Calculated properties

Crystal; Symmetry; System; Functional; Remark; Substitution energy [eV]
Mg2YPd5; I4/mmm; Sn incorporated on the Mg sublattice (SnMg), 1/8 substitution; r2SCAN; -; 0.02
ordered InAs0.75Sb0.25; P-4m2; Sn incorporated on the As sublattice (SnAs) (site 2 of 2), 1/12 substitution; r2SCAN; -; 1.46
La2Au3Zn4Ga; P-4m2; In incorporated on the Zn sublattice (InZn) (site 1 of 3), 1/16 substitution; HSE06; -; -0.19
Ba2BiTaO6; C2/m; Cs incorporated on the Ba sublattice (CsBa), 1/6 substitution; r2SCAN; -; 3.78
Hf3Rh2Al3; P-62m; In incorporated on the Al sublattice (InAl), 1/9 substitution; optB88-vdW; doubtful: it includes the strain energy of another functional's geometry; 0.39
Y4Pd2Ag; R-3m; Cd incorporated on the Pd sublattice (CdPd), 1/8 substitution; PET-OMat-S (machine-learned potential); -; 1.31
SrIrSi; P213; Ge incorporated on the Si sublattice (GeSi), 1/8 substitution; optPBE-vdW; doubtful: it includes the strain energy of another functional's geometry; 0.31
GaAl2N2P; P3m1; Pb incorporated on the Al sublattice (PbAl) (site 3 of 4), 1/16 substitution; PBEsol; -; 3.24
FePtCu2; I-4m2; Pd incorporated on the Pt sublattice (PdPt), 1/8 substitution; MACE-MPA-0 (machine-learned potential); -; 0.36
TiGaF6; R-3; Co incorporated on the Ti sublattice (CoTi), 1/4 substitution; LDA; doubtful: it includes the strain energy of another functional's geometry; 4.99
ZrAuGa2; P4/mmm; Cd incorporated on the Ga sublattice (CdGa), 1/16 substitution; r2SCAN-L; doubtful: it includes the strain energy of another functional's geometry; 0.52
Ca3Pt6PdB2; C2/m; Au substituting for Pt, 1 in 18; PBEsol; -; 0.83
Sr2Ag2SeTeF2; P4mm; K substituting for Sr (site 1 of 2), 1 in 8; PET-OMAD-S (machine-learned potential); -; 2.14
monoclinic As2Se3; P21/c; S incorporated on the Se sublattice (SSe) (site 1 of 3), 1/24 substitution; LDA; doubtful: it relaxed to a cell whose proportions differ from the given one's by over 8%; -0.28
Heusler NbCo2Al; -; Sn incorporated on the Nb sublattice (SnNb), 1/8 substitution; PBEsol; -; 0.84
HfFe4Pt; F-43m; vanadium incorporated on the Hf sublattice, 1/4 substitution; r2SCAN; doubtful; 0.92